Crystal  Case  Functional  Remark  Vacuum-referenced highest occupied eigenvalue of the slab prior to the step [eV]  Slab conduction band minimum (CBM) including surface states, relative to vacuum, before reaction [eV]  out-of-plane dipole change per cell at the transition state (relative to the surface before reaction, positive outwards) [e Å]
amorphous SiO2 bearing 2.1 trimethylsiloxy groups and 2.1 OH groups per nm²  etch step (*O)3Si(OSi(CH3)3) + HF(g) + HF(g) → (*O)3SiF + HF(g) + Si(CH3)3(OH)(g) (HF replacing OSi(CH3)3, with a second HF as the proton's relay), at the silicon atom originally bound to oxygen at 1.59, 1.61, 1.65 and 1.65 Å, with the 1.59 Å bond being cleaved, 1.45 nm² slab model  r²SCAN+rVV10  one patch of a glass that a learned potential made; one site of one small amorphous model  -7.00  -1.40  0.27